First-principles data

the third transition state in the aqueous cleavage of the Hf-N bond of HfF3-NH2 (a cluster model of the oxidised surface of a nitride of Hf) by HF2⁻ (3 further explicit waters, etchant at 1 mol/L, a path on which the metal first binds the new group; at this point: Hf-N breaks) was studied in ωB97M-V/SMD//B3LYP-D4, where its Hf-N Wiberg bond order (bond to the leaving group) equals 0.15, its intrinsic atomic orbital charge on the central Hf equals 1.86 e and its intrinsic atomic orbital charge on the leaving N equals -0.84 e.